Within r²SCAN+rVV10, an isolated slab with 8 metal-atom layers built from bulk ferroelectric Pca21 Hf0.5Zr0.5O2 in the (101) orientation (polar along c, Hf and Zr ordered in alternate layers, after adsorption of 4 H2O on each face of the 37 Å² cell) (remark: not checked against measurements; it may have no barrier to the lower form; only metastable) is found to have a bulk-referenced out-of-plane strain between cation planes 7 and 8 (labeled from the face with positive bound polarization charge) of 1.5 %.
an isolated slab with 8 metal-atom layers built from bulk ferroelectric Pca21 ZrO2 in the (101) orientation (polarization along c, H2O adsorbed on both sides, 3 per side per 37 Å² surface cell) was studied in r²SCAN+rVV10 (remark: not checked against measurements; it may have no barrier to the lower form; only metastable), where its bulk-referenced out-of-plane strain between cation planes 7 and 8 (labeled from the face with positive bound polarization charge) equals 2.7 %.
an isolated slab with 8 metal-atom layers built from bulk ferroelectric Pca21 HfO2 in the (101) orientation (polarization along c, NH3 adsorbed on both sides, 3 per side per 36 Å² surface cell) was studied in r²SCAN+rVV10 (remark: not checked against measurements; it may have no barrier to the lower form; only metastable), where its bulk-referenced out-of-plane strain between cation planes 7 and 8 (labeled from the face with positive bound polarization charge) equals -5.7 %.